First-principles data

When the Sc_{Ba} defect in tetragonal BaTiO3 in P4mm (with the pure elements as reservoirs) is calculated with HSE06 (remark: the perfect host is probably unstable at 0 K; a hybrid suits this metal reservoir poorly; not checked against measurements), the formation energy ΔEf with the Fermi level at the center of the bandgap is -1.33 eV, the ground-state defect charge for EF − EV = Eg/2 is 1 e and the formation energy at the VBM for charge state +1 is -3.00 eV.
When the B_{Sb} defect in ordered AlSb0.5As0.5 in P-4m2 (an ordered alloy, with the pure elements as reservoirs) is calculated with HSE06 (remark: not checked against measurements), the formation energy ΔEf with the Fermi level at the center of the bandgap is 2.54 eV, the ground-state defect charge for EF − EV = Eg/2 is -2 e, the formation energy at the VBM for charge state 0 is 3.36 eV and the formation energy at the VBM for charge state -2 is 3.88 eV.
We ran rev-vdW-DF2 with HSE06 band edges on the W_{i} defect in 2H-MoTe2 (with the pure elements as reservoirs) (remark: a lower state may be missing; not checked against measurements) and found that its formation energy ΔEf with the Fermi level at the center of the bandgap is 3.08 eV and its ground-state defect charge for EF − EV = Eg/2 is 1 e.
We ran HSE06 on the Ag_{Mg} defect in ordered Mg0.75Cd0.25Te in P-43m (an ordered alloy, with the pure elements as reservoirs) (remark: not checked against measurements) and found that its formation energy ΔEf with the Fermi level at the center of the bandgap is 1.97 eV, its ground-state defect charge for EF − EV = Eg/2 is -1 e, its formation energy at the VBM for charge state +1 is 2.67 eV, its formation energy at the VBM for charge state 0 is 2.80 eV and its formation energy at the VBM for charge state -1 is 3.35 eV.
When the H_{Sb} defect in ordered AlSb0.75As0.25 in P-43m (an ordered alloy, with the pure elements as reservoirs) is calculated with HSE06 (remark: not checked against measurements), the formation energy ΔEf with the Fermi level at the center of the bandgap is 2.87 eV, the ground-state defect charge for EF − EV = Eg/2 is 0.00 e, the formation energy at the VBM for charge state +2 is 2.19 eV, the formation energy at the VBM for charge state 0 is 2.87 eV and the formation energy at the VBM for charge state -2 is 5.31 eV.
We ran rev-vdW-DF2 with HSE06 band edges on the P_{Mg} defect in ordered Mg0.5Zn0.5O in Pmc2_1 (an ordered alloy, with the pure elements as reservoirs) (remark: an unsure finite-size correction; not checked against measurements) and found that its formation energy ΔEf with the Fermi level at the center of the bandgap is 1.08 eV and its ground-state defect charge for EF − EV = Eg/2 is 3 e.
When Zn on Al's site in Ga3AlP4 in P-43m (an ordered alloy, with the pure elements as reservoirs) is calculated with rev-vdW-DF2 with HSE06 band edges (remark: not checked against measurements), the formation energy ΔEf with the Fermi level at the center of the bandgap is 0.80 eV and the ground-state defect charge for EF − EV = Eg/2 is -1 e.
We ran rev-vdW-DF2 with HSE06 band edges on the P_{Cd} defect in CdTe (with the pure elements as reservoirs) (remark: not checked against measurements) and found that its formation energy ΔEf with the Fermi level at the center of the bandgap is 2.40 eV and its ground-state defect charge for EF − EV = Eg/2 is 1 e.
We ran r²SCAN+rVV10 with HSE06 band edges on the Sn_{Ga} defect in ordered Ga0.5Al0.5Sb in P-4m2 (an ordered alloy, with the pure elements as reservoirs) (remark: not checked against measurements) and found that its formation energy ΔEf with the Fermi level at the center of the bandgap is 0.67 eV and its ground-state defect charge for EF − EV = Eg/2 is 1 e.
When the Ta_{i} defect in Bi3SbTe6 in R-3m (an ordered alloy, with the pure elements as reservoirs) is calculated with r²SCAN+rVV10 with HSE06 band edges (remark: a lower state may be missing; not checked against measurements), the formation energy ΔEf with the Fermi level at the center of the bandgap is 1.63 eV and the ground-state defect charge for EF − EV = Eg/2 is 3 e.
We ran rev-vdW-DF2 with HSE06 band edges on Rh on Al's site in InAl3P4 in P-43m (an ordered alloy, with the pure elements as reservoirs) (remark: not checked against measurements) and found that its formation energy ΔEf with the Fermi level at the center of the bandgap is 2.27 eV and its ground-state defect charge for EF − EV = Eg/2 is 0.00 e.
When Bi on Al's site in ScAl7N8 in Cm (an ordered alloy, on the 2a site with 4 N neighbours at a mean 1.91 Å, with the pure elements as reservoirs) is calculated with HSE06 (remark: not checked against measurements), the formation energy ΔEf with the Fermi level at the center of the bandgap is 6.84 eV, the ground-state defect charge for EF − EV = Eg/2 is 0.00 e, the formation energy at the VBM for charge state +2 is 2.72 eV, the formation energy at the VBM for charge state +1 is 4.53 eV, the formation energy at the VBM for charge state 0 is 6.84 eV and the formation energy at the VBM for charge state -1 is 11.12 eV.
When the Mn_{Mg} defect in tetragonal MgF2 (with the pure elements as reservoirs) is calculated with HSE06 (remark: a hybrid suits this metal reservoir poorly; not checked against measurements), the formation energy ΔEf with the Fermi level at the center of the bandgap is 1.98 eV, the ground-state defect charge for EF − EV = Eg/2 is 0.00 e, the formation energy at the VBM for charge state +2 is -2.85 eV, the formation energy at the VBM for charge state +1 is -1.53 eV and the formation energy at the VBM for charge state 0 is 1.98 eV.
We ran rev-vdW-DF2 with HSE06 band edges on interstitial Pt in MgZn3Se4 in P-43m (an ordered alloy, with the pure elements as reservoirs) (remark: a lower state may be missing; not checked against measurements) and found that its formation energy ΔEf with the Fermi level at the center of the bandgap is 2.08 eV and its ground-state defect charge for EF − EV = Eg/2 is 0.00 e.
We ran rev-vdW-DF2 with HSE06 band edges on the Fe_{i} defect in alpha-BeO (with the pure elements as reservoirs) (remark: a lower state may be missing; not checked against measurements) and found that its formation energy ΔEf with the Fermi level at the center of the bandgap is 9.47 eV and its ground-state defect charge for EF − EV = Eg/2 is 1 e.
We ran rev-vdW-DF2 with HSE06 band edges on the Au_{Ge} defect in ordered GeSe0.25S0.75 in P-1 (an ordered alloy, on the 2i site with 2 S + 1 Se neighbours at a mean 2.48 Å, with the pure elements as reservoirs) (remark: not checked against measurements) and found that its formation energy ΔEf with the Fermi level at the center of the bandgap is 1.14 eV and its ground-state defect charge for EF − EV = Eg/2 is -1 e.
When P on Mg's site in MgAl2O4 spinel in Fd-3m (with the pure elements as reservoirs) is calculated with HSE06 (remark: not checked against measurements), the formation energy ΔEf with the Fermi level at the center of the bandgap is 4.43 eV, the ground-state defect charge for EF − EV = Eg/2 is 3 e, the formation energy at the VBM for charge state +3 is -6.35 eV, the formation energy at the VBM for charge state +1 is 2.51 eV, the formation energy at the VBM for charge state 0 is 7.79 eV and the formation energy at the VBM for charge state -1 is 13.27 eV.
When the Re_{Nb} defect in B-Nb2O5 (with the pure elements as reservoirs) is calculated with rev-vdW-DF2 with HSE06 band edges (remark: not checked against measurements), the formation energy ΔEf with the Fermi level at the center of the bandgap is 3.13 eV and the ground-state defect charge for EF − EV = Eg/2 is 2 e.
We ran rev-vdW-DF2 with HSE06 band edges on interstitial N in Aurivillius-phase SrBi2Ta2O9 in Cmc21 (with the pure elements as reservoirs) (remark: a lower state may be missing; not checked against measurements) and found that its formation energy ΔEf with the Fermi level at the center of the bandgap is 2.53 eV and its ground-state defect charge for EF − EV = Eg/2 is 3 e.
When the Er_{Al} defect in rhombohedral perovskite LaAlO3 (with the pure elements as reservoirs) is calculated with HSE06 (remark: the guest's 4f shell is frozen; not checked against measurements), the formation energy ΔEf with the Fermi level at the center of the bandgap is 1.73 eV, the ground-state defect charge for EF − EV = Eg/2 is 0.00 e, the formation energy at the VBM for charge state +1 is 1.41 eV and the formation energy at the VBM for charge state 0 is 1.73 eV.
When interstitial H in Zn4SeS3 in P-43m (an ordered alloy, with the pure elements as reservoirs) is calculated with HSE06 (remark: a lower state may be missing; not checked against measurements), the formation energy ΔEf with the Fermi level at the center of the bandgap is 1.23 eV, the ground-state defect charge for EF − EV = Eg/2 is 1 e, the formation energy at the VBM for charge state +1 is -0.29 eV and the formation energy at the VBM for charge state -1 is 3.59 eV.
When the P_{Al} defect in ordered AlSb0.125As0.875 in F-43m (an ordered alloy, on the 16e site with 3 As + 1 Sb neighbours at a mean 2.49 Å, with the pure elements as reservoirs) is calculated with r²SCAN with HSE06 band edges (remark: not checked against measurements), the formation energy ΔEf with the Fermi level at the center of the bandgap is 2.52 eV and the ground-state defect charge for EF − EV = Eg/2 is 1 e.
When the Rh_{Sc} defect in cubic Sc2O3 in Ia-3 (on the 8a site with 6 O neighbours at a mean 2.12 Å, with the pure elements as reservoirs) is calculated with r²SCAN with HSE06 band edges (remark: not checked against measurements), the formation energy ΔEf with the Fermi level at the center of the bandgap is 7.64 eV and the ground-state defect charge for EF − EV = Eg/2 is 0.00 e.
When the La_{Bi} defect in rhombohedral Bi2Se3 in R-3m (with the pure elements as reservoirs) is calculated with rev-vdW-DF2 with HSE06 band edges (remark: not checked against measurements), the formation energy ΔEf with the Fermi level at the center of the bandgap is -3.73 eV and the ground-state defect charge for EF − EV = Eg/2 is 0.00 e.
When the Au_{i} defect in ordered Hf0.5Zr0.5O2 in Cmmm (with the pure elements as reservoirs) is calculated with HSE06 (remark: a lower state may be missing; not checked against measurements), the formation energy ΔEf with the Fermi level at the center of the bandgap is 4.86 eV, the ground-state defect charge for EF − EV = Eg/2 is 1 e, the formation energy at the VBM for charge state +3 is -1.49 eV, the formation energy at the VBM for charge state +1 is 2.18 eV and the formation energy at the VBM for charge state -1 is 9.86 eV.
When the Sr_{Y} defect in rhombohedral YOF in R-3m (with the pure elements as reservoirs) is calculated with rev-vdW-DF2 with HSE06 band edges (remark: not checked against measurements), the formation energy ΔEf with the Fermi level at the center of the bandgap is 2.23 eV and the ground-state defect charge for EF − EV = Eg/2 is -1 e.
When the Ge_{Se} defect in ordered Mg0.125Zn0.875Se in F-43m (an ordered alloy, on the 16e site with 4 Zn neighbours at a mean 2.47 Å, with the pure elements as reservoirs) is calculated with HSE06 (remark: not checked against measurements), the formation energy ΔEf with the Fermi level at the center of the bandgap is 4.22 eV, the ground-state defect charge for EF − EV = Eg/2 is 0.00 e, the formation energy at the VBM for charge state +4 is 2.06 eV, the formation energy at the VBM for charge state +2 is 2.85 eV, the formation energy at the VBM for charge state +1 is 3.46 eV and the formation energy at the VBM for charge state 0 is 4.22 eV.
We ran r²SCAN+rVV10 with HSE06 band edges on interstitial K in GeAsSe in Pnna (with the pure elements as reservoirs) (remark: a lower state may be missing; not converged with the cell's size; not checked against measurements) and found that its formation energy ΔEf with the Fermi level at the center of the bandgap is -1.00 eV and its ground-state defect charge for EF − EV = Eg/2 is 1 e.
When Br on Te's site in rhombohedral Sb2Te3 in R-3m (on the 3a site with 6 Sb neighbours at a mean 3.17 Å, with the pure elements as reservoirs) is calculated with rev-vdW-DF2 with HSE06 band edges (remark: an unsure finite-size correction; not checked against measurements), the formation energy ΔEf with the Fermi level at the center of the bandgap is -0.34 eV and the ground-state defect charge for EF − EV = Eg/2 is 1 e.
When Sc on Ga's site in zinc-blende GaSb in F-43m (with the pure elements as reservoirs) is calculated with r²SCAN+rVV10 with HSE06 band edges (remark: an unsure finite-size correction; not checked against measurements), the formation energy ΔEf with the Fermi level at the center of the bandgap is -0.14 eV and the ground-state defect charge for EF − EV = Eg/2 is 0.00 e.
We ran r²SCAN with HSE06 band edges on interstitial Mo in luzonite Ga3AlAs4 in P-43m (an ordered alloy, with the pure elements as reservoirs) (remark: a lower state may be missing; not checked against measurements) and found that its formation energy ΔEf with the Fermi level at the center of the bandgap is 3.48 eV and its ground-state defect charge for EF − EV = Eg/2 is 0.00 e.
We ran rev-vdW-DF2 with HSE06 band edges on the Fe_{i} defect in bixbyite Dy2O3 (with the pure elements as reservoirs) (remark: a lower state may be missing; the guest's 4f shell is frozen; not checked against measurements) and found that its formation energy ΔEf with the Fermi level at the center of the bandgap is 2.80 eV and its ground-state defect charge for EF − EV = Eg/2 is 1 e.